Computed values

Crystal; Case; Method; Remark; Result
In-Ga-Zn oxide (amorphous, 1:2:1 metal atomic ratio); O atom (bonded to 3 Ga at 1.86 to 1.94 Å), defect-free, quenched sample 8; HSE06 on r2SCAN geometries; "such values missed their lab check; a learned potential made the glass"; quadrupole coupling C_Q of ¹⁷O 4.68 MHz
In-Ga-Zn oxide (amorphous, 4:1:1 metal atomic ratio); O atom (bonded to 3 In and 1 Zn at 1.94 to 2.43 Å), defect-free, quenched sample 6; HSE06 on r2SCAN geometries; "such values missed their lab check; a learned potential made the glass"; quadrupole coupling C_Q of ¹⁷O 5.40 MHz
amorphous In-Zn oxide (In:Zn = 2:1); "O atom (bonded to 2 In and 1 Zn; 3.56 Å from the defect) at interstitial H (charge +1; as a hydroxyl; nearest metals In at 2.6 Å, In at 2.7 Å, In at 2.7 Å, Zn at 2.8 Å and In at 2.9 Å)"; HSE06 on r2SCAN geometries; "such values missed their lab check; a learned potential made the glass; includes a lasting rearrangement of the glass"; quadrupole coupling C_Q of ¹⁷O 4.42 MHz
a-InGaO (In:Ga = 1:5); O atom (bonded to 1 In and 2 Ga at 1.86 to 2.22 Å), defect-free, quenched sample 6; r²SCAN; "such values missed their lab check; a learned potential made the glass"; "quadrupole coupling C_Q of ¹⁷O 4.84 MHz; field-gradient asymmetry η 0.54"
a-InZnO (In:Zn = 1:2); O atom (bonded to 4 Zn at 1.95 to 2.02 Å), defect-free, quenched sample 3; HSE06 on r2SCAN geometries; "such values missed their lab check; a learned potential made the glass"; quadrupole coupling C_Q of ¹⁷O 2.66 MHz
a-InZnO (In:Zn = 1:3); "O atom (bonded to 1 In and 3 Zn; 3.03 Å from the defect) at interstitial H (charge +1; as a hydroxyl; nearest metals Zn at 2.4 Å, In at 2.5 Å, Zn at 2.5 Å, In at 2.6 Å and Zn at 3.0 Å)"; r²SCAN; "such values missed their lab check; a learned potential made the glass"; "quadrupole coupling C_Q of ¹⁷O -2.09 MHz; field-gradient asymmetry η 0.47"
In-Ga-Zn oxide (amorphous, 3:1:1 metal atomic ratio); O atom (bonded to 2 In and 2 Zn at 1.89 to 2.19 Å), defect-free, quenched sample 7; HSE06 on r2SCAN geometries; "such values missed their lab check; a learned potential made the glass"; quadrupole coupling C_Q of ¹⁷O -1.60 MHz
In-Ga-Zn oxide (amorphous, 1:4:1 metal atomic ratio); O atom (bonded to 2 Ga and 1 Zn at 1.82 to 1.94 Å), defect-free, quenched sample 7; r²SCAN; "such values missed their lab check; a learned potential made the glass"; "quadrupole coupling C_Q of ¹⁷O 5.64 MHz; field-gradient asymmetry η 0.37"